1. Sc₆TeO₁₂ in R-3, tellurium vacancy: r2SCAN with HSE06 band edges (remark: further charges may be stable) transition level above valence band (+1/0) 1.98 eV, transition level below conduction band (+1/0) 3.43 eV, transition level above valence band (0/-1) 1.99 eV, transition level below conduction band (0/-1) 3.41 eV, transition level above valence band (-1/-2) 2.28 eV, transition level below conduction band (-1/-2) 3.12 eV
2. RbTiO(PO₄) (rubidium titanyl phosphate) in Pna2₁, oxygen vacancy, site at 0.22 0.55 0.68, multiplicity 4, Wyckoff letter a: r2SCAN with HSE06 band edges (remark: further charges may be stable) transition level above valence band (+2/+1) 3.61 eV, transition level below conduction band (+2/+1) 1.18 eV
3. gamma-C2S, interstitial hydrogen: DD-RSH-CAM transition level above valence band (+1/-1) 5.44 eV, transition level below conduction band (+1/-1) 2.73 eV
4. cubic yttria in Ia-3, aluminum–aluminum complex (Al_Y–Al_Y): PBE0 (remark: the host may rearrange around Al_Y–Al_Y(+2)) transition level above valence band (+2/+1) 1.16 eV
5. bismuthinite (bismuth(III) sulfide) in Pnma, interstitial bismuth: r2SCAN+rVV10 with HSE06 band edges transition level above valence band (+3/+1) 1.34 eV, transition level below conduction band (+3/+1) 0.64 eV
6. Li5TaO5 in C2/m, interstitial H: r2SCAN with HSE06 band edges transition level above valence band (+1/-1) 3.18 eV, transition level below conduction band (+1/-1) 2.18 eV
7. SiC (silicon carbide) in P6₃mc, boron-for-silicon substitution, 2b site (1/3, 2/3, 0.06): HSE06 hybrid DFT transition level above valence band (0/-1) 0.27 eV, transition level below conduction band (0/-1) 2.60 eV; vs lab value: SiC (6H, P63mc): defect level above the valence band 350 meV, or 0.35 eV (for B, shallow acceptor); SiC (phase not stated): defect level above the valence band 300 meV (for B, shallow boron acceptor)
8. La3AgSiSe7 in P63, interstitial H: r2SCAN with HSE06 band edges transition level above valence band (+1/-1) 1.14 eV, transition level below conduction band (+1/-1) 1.22 eV
9. CuBO2 in I-42d, Ni on Cu's site: DD-RSH-CAM transition level above valence band (+1/0) 3.25 eV, transition level below conduction band (+1/0) 1.51 eV
10. ZnSc2O4 in Fd-3m, O vacancy: r2SCAN with HSE06 band edges (remark: further charges may be stable) transition level above valence band (+2/+1) 3.09 eV, transition level below conduction band (+2/+1) 1.79 eV, transition level above valence band (+1/0) 3.24 eV, transition level below conduction band (+1/0) 1.64 eV
11. ordered SiSe₀.₅S₁.₅ in Cm, interstitial hydrogen: HSE06 hybrid DFT transition level above valence band (+1/-1) 2.06 eV, transition level below conduction band (+1/-1) 1.43 eV
12. Ag2SnGeS4 in Pmn21, Sb on Sn's site: r2SCAN with HSE06 band edges transition level above valence band (+1/0) 1.33 eV, transition level below conduction band (+1/0) 0.86 eV, transition level above valence band (0/-1) 1.49 eV, transition level below conduction band (0/-1) 0.70 eV
13. La₂NBr₂F in Ibam, oxygen-for-fluorine substitution: HSE06 hybrid DFT (remark: further charges may be stable) transition level above valence band (0/-1) 0.56 eV, transition level below conduction band (0/-1) 3.20 eV
14. Sr₅Ge₂N₆ in C2/c, nitrogen vacancy, at (0.22, 0.07, 0.44), Wyckoff 8f: DD-RSH-CAM transition level above valence band (+3/+2) 1.01 eV, transition level below conduction band (+3/+2) 2.02 eV, transition level above valence band (+2/+1) 1.24 eV, transition level below conduction band (+2/+1) 1.79 eV, transition level above valence band (+1/0) 2.59 eV, transition level below conduction band (+1/0) 0.44 eV
15. chalcopyrite CdSnP2 in I-42d, P on Sn's site: HSE06 hybrid DFT (remark: further charges may be stable) transition level above valence band (+1/0) 1.20 eV, transition level below conduction band (+1/0) 0.00 eV
16. Ag₄CdSi₂S₇ in Cc, silicon vacancy, site at 0.14 0.19 0.72, multiplicity 4, Wyckoff letter a: HSE06 hybrid DFT transition level above valence band (-2/-4) 2.35 eV, transition level below conduction band (-2/-4) 0.03 eV